DFT results

At the r²SCAN level, Cu3LiS4Ti(111) surface in P-43m, #215 (remark: may be polar) shows a surface energy γ of 0.6 J m⁻².

At the r2SCAN+U level, Mn15O48Si17(110) surface in P1, #1 shows a surface energy γ of 0.8 J m⁻².